First-principles data

When a neutral N vacancy (site 4 of 5) in In6N5P [P3m1] (36-atom cell, from the pure elements) is calculated with MACE-MPA-0 (machine-learned potential), the formation energy E_f is 1.2 eV.

We ran revPBE on a neutral vacancy on the Ge sublattice (site 1 of 2) in Ge2 Hf1 O8 Zr1 [I-4, no. 82] (24-atom cell, from the pure elements) (remark: doubtful: it includes the strain energy of another functional's geometry) and found that its formation energy E_f is 10.2 eV.

When a neutral Ge-on-Si antisite in SnGe4Si [P3m1] (24-atom cell, from the pure elements) is calculated with PBEsol, the formation energy E_f is -0.1 eV.

When a neutral Sc-on-Al antisite defect in Al2 Cd1 Mg1 Sc4 [R-3m, no. 166] (32-atom cell, from the pure elements) is calculated with r²SCAN, the formation energy E_f is 1.9 eV.

We ran PBEsol on a neutral Zr-on-Co antisite defect (site 1 of 2) in G-phase Zr6Co7Al16 (29-atom cell, from the pure elements) and found that its formation energy E_f is 4.0 eV.

We ran LDA on a neutral vacancy on the Si sublattice (site 1 of 5) in ordered TiSi0.875Ge0.125 [P2/m, no. 10] (32-atom cell, from the pure elements) (remark: doubtful: it includes the strain energy of another functional's geometry) and found that its formation energy E_f is 2.4 eV.

We ran r2SCAN+D3(BJ)-ATM on a neutral Sn-on-S antisite defect (site 2 of 5) in S7 Se1 Sn2 Zr2 [Cm, no. 8] (24-atom cell, from the pure elements) and found that its formation energy E_f is 1.5 eV.

We ran PET-MAD-S 1.6 (machine-learned potential) on a neutral Si-on-Ge antisite defect (site 8 of 8) in ordered Si0.5Ge0.5 [Pm, no. 6] (32-atom cell, Si-rich) and found that its formation energy E_f is 0.0 eV.

When a neutral vacancy on the N sublattice (next to 3 Al and 1 Sc) in ordered Sc0.5Al0.5N [P3m1, no. 156] (36-atom cell, from the pure elements) is calculated with PBEsol, the formation energy E_f is 4.7 eV.

When a neutral vacancy on the Se sublattice (site 2 of 3) in As2 Se3 [C2/m, no. 12] (30-atom cell, As-rich) is calculated with LDA (remark: doubtful: it includes the strain energy of another functional's geometry), the formation energy E_f is 1.2 eV.

When a neutral As-on-In antisite defect in As1 In1 (32-atom cell, In-rich) is calculated with TPSS (remark: doubtful: it includes the strain energy of another functional's geometry), the formation energy E_f is 2.0 eV.

We ran SevenNet-0 (machine-learned potential) on a neutral vacancy on the Te sublattice (site 5 of 6) in In1 Sb3 Te6 [Cm, no. 8] (30-atom cell, from the pure elements) (remark: doubtful: it includes the strain energy of another functional's geometry) and found that its formation energy E_f is 0.9 eV.

When a neutral H interstitial in MoWS2Te2 [P-6m2] (under -0.75% of biaxial strain in the (0001) plane (on the ordered crystal's own axes), 24-atom cell, from the pure elements) is calculated with LDA (remark: doubtful: it includes the strain energy of another functional's geometry), the formation energy E_f is 0.0 eV.

When a neutral vacancy on the N sublattice in Ga4 N1 P3 [P-43m, no. 215] (32-atom cell, from the pure elements) is calculated with PET-MAD-S 1.6 (machine-learned potential), the formation energy E_f is 2.7 eV.

When a neutral vacancy on the Nb sublattice (10-fold site) in Co1 Mn1 Nb2 Sb2 [R3m, no. 160] (24-atom cell, from the pure elements) is calculated with PBE, the formation energy E_f is 2.5 eV.

When a neutral interstitial H atom in Ge5 Si5 Sn2 [Pm, no. 6] (24-atom cell, from the pure elements) is calculated with PBEsol (remark: doubtful), the formation energy E_f is 1.2 eV.

We ran PBEsol on a neutral B-on-Al antisite in RuAl2B6 [R-3m] (36-atom cell, from the pure elements) (remark: doubtful: it includes the strain energy of another functional's geometry) and found that its formation energy E_f is 0.6 eV.

We ran SevenNet-l3i5 (machine-learned potential) on a neutral La vacancy in LaPdGa6 [P4/mmm] (32-atom cell, from the pure elements) and found that its formation energy E_f is 3.0 eV.

When a neutral Li interstitial in Al4N3P [P3m1] (32-atom cell, from the pure elements) is calculated with SCAN (remark: doubtful: it includes the strain energy of another functional's geometry), the formation energy E_f is 1.4 eV.

When a neutral W-on-Zr antisite defect in C15 ZrW2 (24-atom cell, W-rich) is calculated with PBE, the formation energy E_f is 1.3 eV.

We ran MACE-MPA-0+D3(BJ) (machine-learned potential) on a neutral Fe vacancy in ε-FeSi [P213] (32-atom cell, Si-rich) and found that its formation energy E_f is 0.4 eV.

When a neutral vacancy on the As sublattice (next to 1 B) in Al1 As2 B1 [R3m, no. 160] (28-atom cell, from the pure elements) is calculated with LDA, the formation energy E_f is 1.4 eV.

When a neutral Ta vacancy (next to 6 Si, 2 Ta and 4 W) in Ta2WTiSi4 [Pmm2] (32-atom cell, from the pure elements) is calculated with PET-OMAD-S (machine-learned potential), the formation energy E_f is 2.1 eV.

We ran MACE-MPA-0 (machine-learned potential) on a neutral interstitial H atom in B1 W2 [I4/mcm, no. 140] (24-atom cell, W-rich) and found that its formation energy E_f is 0.5 eV.

When a neutral vacancy on the Ga sublattice (6-fold site) in Ga2 O5 Si1 [Pnma, no. 62] (32-atom cell, from the pure elements) is calculated with SevenNet-l3i5 (machine-learned potential), the formation energy E_f is 9.8 eV.

We ran PBE on a neutral vacancy on the N sublattice in spinel Hf3N4 (28-atom cell, N-rich) (remark: doubtful: it includes the strain energy of another functional's geometry) and found that its formation energy E_f is 3.9 eV.

We ran PBEsol on a neutral Nb-on-Ta antisite defect in ordered Ta0.25Nb0.75P [C2, no. 5] (32-atom cell, from the pure elements) and found that its formation energy E_f is -0.2 eV.

When a neutral vacancy on the O sublattice (4-fold site) in boehmite (HAlO2) [Cmc21, no. 36] (32-atom cell, from the pure elements) is calculated with MACE-MPA-0 (machine-learned potential) (remark: doubtful: it includes the strain energy of another functional's geometry), the formation energy E_f is 7.7 eV.

When a neutral Tl-on-Bi antisite defect in Bi1 F4 Tl1 [P21, no. 4] (24-atom cell, from the pure elements) is calculated with PBE, the formation energy E_f is 2.5 eV.

We ran PBEsol on a neutral vacancy on the Ge sublattice (site 2 of 3) in ordered Ge0.75Si0.25O2 [P2, no. 3] (24-atom cell, from the pure elements) and found that its formation energy E_f is 10.9 eV.

We ran PET-OMAD-S (machine-learned potential) on a neutral vacancy on the Al sublattice (next to 2 Ag and 4 Al) in Ag1 Al6 Au1 Hf4 [C2/m, no. 12] (36-atom cell, from the pure elements) and found that its formation energy E_f is 2.1 eV.

We ran PBE+D3 on a neutral vacancy on the Al sublattice (site 1 of 2) in Al1 Ga2 Sb3 [P3m1, no. 156] (36-atom cell, from the pure elements) (remark: doubtful: it includes the strain energy of another functional's geometry) and found that its formation energy E_f is 1.9 eV.